Calculations on Zn/Ge co-substituted wurtzite AlN with cation-site fractions of 25% Zn and 25% Ge (0 GPa, one Al$_{24}$Zn$_{12}$Ge$_{12}$N$_{48}$ quasirandom supercell, spatially uniform +P to −P switching through P6_3/mmc) with PBEsol (remark: the same calculation in r2SCAN+rVV10 missed its lab check; real films switch at far lower fields) yield an ideal coercive field from the steepest point of the switching energy profile, forward of 38.2 MV/cm and an intrinsic coercive field from the maximum slope of the switching path, backward of 35.8 MV/cm.

Calculations on Al on Ga's site with added H near the interface of amorphous Al2O3 on β-Ga2O3(-201) (at a depth of 7.0 Å inside the β-Ga$_2$O$_3$, measured from interface 1) with HISS (remark: one site in one model; its depth differs with its charge; not checked against measurements) yield a passivation reaction energy (negative if exothermic) exchanging atoms with H2 molecules (Fermi level at mid-gap of β-Ga2O3) of -1.03 eV.

Calculations on the reaction SiH2I2* → SiH2I* + I* on Si-terminated tetragonal WSi2(112) precovered with 5.6 I per nm² (1.24 nm² cell) with harmonic transition-state theory on rev-vdW-DF2 (remark: this method missed its lab check on clean surfaces' barriers; the surface itself rearranges; the layer has a lower arrangement that the search missed; the layer rearranges into a higher form than its reference, and a lower one may exist; may include a further rebuilding of the surface) yield a log10 of the rate constant of the forward reaction in s⁻¹ at 200 °C of -5.4, a log10 of the rate constant of the forward reaction in s⁻¹ at 300 °C of -2.3 and a log10 of the rate constant of the forward reaction in s⁻¹ at 400 °C of -0.1.

Calculations on randomly placed Nb atoms on W sites in W in Im$\bar{3}$m, #229 (concentration of 25.0 per 100 host sites) with LDA on PBEsol geometries yield a DOS at E$_F$ of 0.42 states/(eV atom).

Calculations on an O atom (bonded to 1 In and 3 Zn; 3.19 Å from the defect) at an O vacancy holding one H (charge -1; as H on metal; the missing O was bonded to 2 In and 2 Zn; nearest metals Zn at 1.9 Å, In at 2.1 Å, In at 2.3 Å, Zn at 2.7 Å and Zn at 3.2 Å) in a-In-Zn-O (cation ratio In:Zn = 1:2) with r2SCAN (remark: such values missed their lab check; a learned potential made the glass; it may ionize in a larger cell; metals trap two of the electrons, and in HSE06 such forms are almost never as stable as charge +1) yield a ¹⁷O quadrupole coupling constant (C_Q) of 1.91 MHz and a quadrupolar asymmetry parameter η$_Q$ of 0.72.

Calculations on a Sb monomer on Al(111) (unreacted with the surface) with RPBE (remark: the same calculation in r2SCAN+rVV10 missed its lab check) yield an E$_b$ = E$_{slab}$ + E$_{atom}$ − E$_{slab}$+atom of 2.84 eV.

Calculations on a vertically stacked bilayer of PtSSe over HfS$_2$ (PtSSe ordered S-Pt-Se from below) at the midway point between AbC AbC and AbC BcA stacking (stacking listed bottom to top, anions in uppercase, layers strained to a common in-plane lattice constant) with optB86b-vdW (remark: not checked against measurements) yield an electrostatic potential jump from the vacuum below to the vacuum above of 661.4 mV.

With HSE06, we obtain for interstitial O near the interface of SiO2 on GaN(1-100) (5.4 Å into the GaN from interface 1, bonded to 4 Ga at charge +2, bonded to 1 Ga + 1 N at charge 0) (remark: one site in one model; includes a wider rearrangement of the stack; the defect moves or rebonds away from this site; this method missed its lab check) a +1/0 trap level above the valence band edge of amorphous SiO$_2$ of 2.30 eV and an E$_C$ − E$_t$ (+1/0, a-SiO$_2$) of 5.17 eV.

With HSE06, we obtain for a tin atom occupying a zirconium lattice site in monoclinic ZrO$_2$ in P2$_1$/c, #14 (defect charge -1, electron spin 1/2, point symmetry ~C1) (remark: this charge is never the stable one) a N↑ − N↓ summed over all O atoms of 0.49 electrons, a N↑ − N↓ summed over all Sn atoms of 0.40 electrons and a N↑ − N↓ summed over all Zr atoms of 0.12 electrons.

With r²SCAN with a full core hole, we obtain for an O atom (neighbours Zn at 2.01 Å (which has 4 O), In at 2.11 Å (5 O), In at 2.20 Å (5 O), In at 2.32 Å (4 O); 3.29 Å from the defect) at an O vacancy (charge 0; the missing O was bonded to 3 In; nearest metals In at 1.4 Å, In at 2.1 Å, In at 2.4 Å, In at 3.3 Å and In at 3.3 Å) in a-In-Zn-O (cation ratio In:Zn = 2:1) (convolved with a 1 eV broadening function, energies calibrated on the observed peak of ZnO) (remark: such values missed their lab check; a learned potential made the glass) an O K-edge absorption onset at a cross section of 0.25 Mb of 531.59 eV, an O K-edge absorption centroid position in the 528–548 eV window of 538.06 eV, a photon energy of the 1st of 2 absorption maxima at the oxygen K edge of 533.0 eV and a photon energy of O K-edge absorption peak 2 of 2 of 535.2 eV.

With HSE06, we obtain for a fluorine atom occupying an oxygen lattice site complexed with a titanium atom occupying a hafnium lattice site in m-HfO$_2$ (charge 0, spin 1/2, on the O site with 3 Hf at a mean 2.08 Å, about C1 symmetry, nucleus: O with 1 Ti at 2.12 Å and 3 Hf at 2.12 to 2.22 Å, 2.12 Å from the atom with the most spin) an a$_{iso}$(¹⁷O) of 2.26 MHz, an axial component of the ¹⁷O hyperfine tensor, (A∥ − A$_{iso}$)/2 of -1.47 MHz, a quadrupolar coupling constant χ of oxygen-17 of -1.02 MHz, an electric field gradient asymmetry parameter of 0.43, a Voronoi atomic spin population ρ of 0.010 electrons and a p-orbital spin population in the atom's PAW sphere of -0.001 electrons.

Calculations on an In atom (with a share of the trapped electrons; neighbours O at 2.06, 2.17, 2.35 and 2.48 Å; nearest metal In at 2.73 Å; 4.89 Å from the defect) at interstitial H (charge -1; as a hydroxyl; nearest metals Zn at 2.6 Å, In at 2.7 Å, Ga at 2.8 Å, Zn at 2.8 Å and In at 2.8 Å) in amorphous oxide with a metal composition of In:Ga:Zn = 5:1:6 with r2SCAN (remark: not checked against measurements; a learned potential made the glass; it may ionize in a larger cell; metals trap two of the electrons, and in HSE06 such forms are almost never as stable as charge +1; without the cell's charged background, about 0.2 eV higher per unit of positive charge; with the core hole its sign may differ) yield an initial-state contribution to the In 1s binding energy shift from the average over In atoms in the defect-free film of -0.01 eV and an initial-state In 1s core-level shift (CLS) from the same atom's binding energy in the pristine structure of -0.17 eV.